Computed values

According to rev-vdW-DF2, CH₃C(CH₂)CH₃ on the (111) surface of iridium (remark: this method missed its lab check) has an adsorption energy E_ads (negative = bound) of -1.29 eV and a formation energy (reference species: CH₄(g), H₂(g)) of 2.00 eV.
According to B2GP-PLYP-D3(BJ)//ωB97X-D3(BJ), O atom loss from gaseous TaO₂H to form Ta(O)H (remark: not checked against measurements; a ground state's spin is unsure) has a BDE(0 K) of 7.40 eV.
According to DFT (r2SCAN), interstitial N in wurtzite GaN [P63mc] (charge -1) (remark: such values missed their lab check, which had only other elements) has a mean initial-state Ga 2p binding energy shift of 2 atoms at 1.8 Å from the defect centre, relative to the pristine crystal of -0.70 eV, an initial-state chemical shift of the gallium 2p binding energy for one atom 2.3 Å from the centre of the defect, referenced to the perfect lattice of -0.61 eV, an initial-state chemical shift of the gallium 2p binding energy for one atom 2.6 Å from the centre of the defect, referenced to the perfect lattice of -0.84 eV, an initial-state chemical shift of the gallium 2p binding energy for one atom 2.8 Å from the centre of the defect, referenced to the perfect lattice of -0.85 eV and an initial-state chemical shift of the gallium 2p binding energy for one atom 3.2 Å from the centre of the defect, referenced to the perfect lattice of -0.28 eV.
At the LDA on r2SCAN+rVV10 geometries level, a free-standing (-111) film of 6 cation layers cut from monoclinic (P21/c) HfO2 (bare, doped with 1 N for O and 1 F for O per 44 Å² cell, dopants in the outermost cation layer) (remark: the same calculation in r2SCAN+rVV10 missed its lab check) shows a segregation energy E_seg relative to the slab center (negative = favorable) of -0.760 eV per N.
At the PBE0-D3(BJ)//ωB97X-D3(BJ) level, the gas-phase addition MoO2I2 + H2 → Mo(OH)2I2 (remark: not checked against measurements) shows a ΔrH(298 K) of -8.0 kJ mol⁻¹.
According to r2SCAN+rVV10, the etch step Cl2(g) → 2 Cl (each on 1 Al and 2 Ni) (Cl2 breaking its Cl-Cl bond) on clean NiAl(110) (0.92 nm² supercell) (remark: not checked against measurements) has a reaction energy from the separated reactants to the product of -4.23 eV.
According to PBEsol on HSE06 geometries, B on Si's site next to interstitial Cr in diamond cubic Si [Fd-3m] (charge 0, spin 5/2, about C3v symmetry, nucleus: Si with 4 Si at 2.34 to 2.36 Å, 4.81 Å from the atom with the most spin, mean of 3 alike) (remark: the isotropic part lacks core polarization) has an isotropic hyperfine constant a(²⁹Si) of -4.76 MHz and a b(²⁹Si) (A∥ = a + 2b) of -0.57 MHz.
At the HISS level, substitutional F at the O site in a-InGaZnO with In:Ga:Zn = 2:1:3 (fourfold O site in the pristine host with Ga at 1.87 Å and Zn at 1.97, 2.02 and 2.20 Å, EF = EC, ½F₂ and ½O₂ as references) (remark: a learned potential made the glass; not checked against measurements; one site in one model; includes a lasting rearrangement of the glass) shows a formation energy of the defect in the -1 charge state of 0.00 eV.
According to DFT-PBEsol, Ca at the Si position in 3C-SiC (q = -1, spin S = 1/2) (remark: from a small supercell, whose images affect the defect strongly) has a nearest-neighbor Ca–C distance of 2.21 Å and a distance from Ca to each of its 2nd to 4th closest C neighbours of 2.21 Å.
According to HSE06 ΔSCF, a Si atom (bonded to 1 O at 1.65 Å and 3 Si at 2.32 to 2.36 Å; 3.7 Å from the defect's centre; 2.5 Å into the Si from the interface) at an N vacancy (charge 0; spin moment 1 μB; 1.0 Å into the amorphous Si4O5N2 from the interface) in a stack of Si₄O₅N₂/Si(001) (remark: atoms' shifts narrowly missed their lab check; one small model of the interface; the mean of any spin-split line; atoms move off their sites; the frozen core made Si's shifts 12% too large in test molecules) has a XPS binding-energy shift of Si 2p from the same atom's defect-free value of -0.10 eV.
According to DFT (r2SCAN), rhombohedral lithium tantalum oxide (LiTaO₃) [No. 161] (LiNbO₃-type, (011̄2)[011̄1̄] shear, other stress components relaxed) has a lowest Christoffel eigenvalue ρv² over all propagation directions at 14% shear strain of 51.5 GPa.
According to dielectric-dependent range-separated hybrid r2SCAN, CH3 on S's site in free-standing monolayer 2H-WS2 (remark: the same atoms are lower as another defect; such values missed their lab check) has a (1+/0) defect level above the top of the valence band of 1.54 eV, a (1+/0) defect level below the bottom of the conduction band of 1.39 eV, a charge-state transition energy E(+1/0) on the absolute vacuum scale of -4.89 eV, a (0/1−) defect level above the top of the valence band of 2.43 eV, a (0/1−) defect level below the bottom of the conduction band of 0.49 eV and a charge-state transition energy E(0/-1) on the absolute vacuum scale of -4.00 eV.
At the r2SCAN+rVV10 on rescaled rev-vdW-DF2 geometries level, outward migration of nitrogen at the Mo(321) stepped surface (1.8 N atoms/nm², from the lowest-energy site at a depth of 2.15–4.3 Å to the lowest-energy site within 2.15 Å below the surface) shows an overall activation barrier Ea (not ZPE-corrected) of 0.98 eV.
According to scalar-relativistic LDA, an isolated Sn⁰–Sn⁰ atom pair (head-on approach along the lowest potential curve found, at the stated c.m. energy) (remark: not checked against measurements) has a distance of closest approach r0 at E = 1000 eV of 0.726 Å and a distance of closest approach r0 at E = 3000 eV of 0.526 Å.
According to ωB97X-D3(BJ), the oxidative addition Ni(CO)₃(g) + SiH₄(g) → NiH(SiH₃)(CO)₃(g) has a Hirshfeld stockholder charge of the first reactant's nickel atom of -0.04 e, a reacting Si-H bond distance in reactant 2 of 1.48 Å, a MBO(Si–H) for the reacting bond in the second reactant of 0.96 and a Si Hirshfeld charge (reactant 2) of 0.29 e.
At the HSE06 on r2SCAN geometries level, a Zn atom (neighbours O at 1.92, 1.99 and 2.02 Å; H at 1.64 Å; nearest metal Zn at 2.90 Å; 1.64 Å from the defect) at interstitial H (charge -1; as H on metal; nearest metals Zn at 1.6 Å, Zn at 1.7 Å, Zn at 2.9 Å, Ga at 3.0 Å and Zn at 3.2 Å) in non-crystalline Ga-Zn oxide of metal composition Ga:Zn = 1:2 (remark: such values missed their lab check; a learned potential made the glass; usually not the lowest form at this charge) shows a ⁶⁷Zn NQCC (C_Q) of -17.8 MHz and a quadrupolar asymmetry parameter ηQ of 0.85.
According to HSE06-D3(BJ)//r2SCAN+rVV10, a neutral Al atom on Ga's site in (111)A-oriented GaAs with a clean 2×2 surface (1.66 nm² supercell) (remark: r2SCAN+rVV10 missed its lab check) has a segregation energy from the fifth atomic layer to the top atomic layer (negative if favourable) of 0.25 eV and an E_seg (atomic layer 5 → 3, negative if favorable) of -0.02 eV.
According to r2SCAN+rVV10, a stack of α-In2Se3 (fourfold side down), α-In2Se3 (fourfold side up) and α-In2Se3 (fourfold side down) (bottom to top) in AbBcA BcAaB AbBcA stacking (stacking listed bottom to top, anions in uppercase) (remark: not checked against measurements) has a layer-projected weight of the conduction band minimum (CBM) on layer 2 from the bottom of 45 % and a layer-projected weight of the conduction band minimum (CBM) on layer 3 from the bottom of 40 %.
At the HSE06 on r2SCAN+rVV10 geometries level, monoclinic (P21/c) Hf0.5Zr0.5O2 with Al on 6.25% of the cation sites and compensating vacancies on 1.56% of the O sites (clamped to the polar phase's (111) plane at -1% biaxial strain, in its own lowest orientation, one quasi-random Hf15Zr15Al2O63 cell) (remark: not checked against measurements; the monoclinic phase is strongly distorted) shows a calculated bandgap (counting any defect levels) of 5.78 eV.
According to r2SCAN ΔSCF on HSE06 geometries, an O atom (bonded to 2 Al at 1.75 to 2.05 Å and 1 Zr at 2.00 Å; 2.5 Å from the defect's centre; 0.5 Å into the amorphous Al2O3 from the interface) at an O vacancy (charge 0; 0.6 Å into the amorphous ZrO2 from the interface) in a stack of a-ZrO₂ on a-Al₂O₃ (remark: atoms' shifts narrowly missed their lab check; one small model of the interface; includes this model's interface dipole) has an EB − ⟨EB⟩ for O 1s (average taken inside the amorphous ZrO₂ without the defect) of 0.91 eV.
According to PBE0-D3(BJ), gaseous InH2(SMe) has a molecular dipole moment of 1.51 D, a highest occupied molecular orbital (HOMO) energy of -6.85 eV, a calculated HOMO–LUMO gap of 5.25 eV, a zero-point vibrational energy (ZPVE) of 133.0 kJ mol⁻¹, a standard-state entropy at 298 K of 333 J/(mol K) and a harmonic frequency of the strongest IR band of 1851 cm⁻¹.
According to ωB97M-V/SMD//B3LYP-D4, the aqueous cleavage of the Si-Si bond of Si(OH)3-SiH3 (a cluster model of silicon) by HCl (3 further explicit waters, etchant at 1 mol/L, its parts already together, direct path with no adduct) (remark: this method missed its lab check) has an E_elec(RC) rel. to isolated reactants of -46.8 kJ mol⁻¹, an electronic energy of the transition state relative to the separated reactants (Si-Cl forms, Si-Si breaks and 2 H transfers) of 75.6 kJ/mol and an E_elec(PC) rel. to isolated reactants of -114.2 kJ mol⁻¹.
According to r2SCAN+rVV10, the band of the twist of NH2 bonded to Al and Hf (mixed with the wag of NH2 bonded to Al and Hf; one mode per cell) at the reacting site after the step N-H* + Hf(NMe2)4 → N-Hf(NMe2)3* + HNMe2 on AlN(10-10), with one NH2 on each top Al and one H on each top N (0.9 nm² cell) (remark: noisy force constants; the product may have lower forms) has a harmonic vibrational wavenumber ν̃ of 886 cm⁻¹ and a harmonic band position after H → D exchange of 648 cm⁻¹.
At the hybrid DFT (HSE06) level, interstitial H in diamond-cubic Ge [Fd-3m] (in the lowest form on its migration path) (remark: the same calculation in r2SCAN missed its lab check) shows an algebraically smallest eigenvalue of Pij, the elastic dipole tensor, in the +1 charge state with EF at the valence-band edge (positive if the crystal expands) of 4.2 eV, an elastic dipole tensor, middle principal component, q = +1, EF at VBM, positive if the defect expands the lattice of 4.2 eV and an elastic dipole tensor, max. principal value (q = +1, EF at VBM, > 0 for expansion) of 8.4 eV.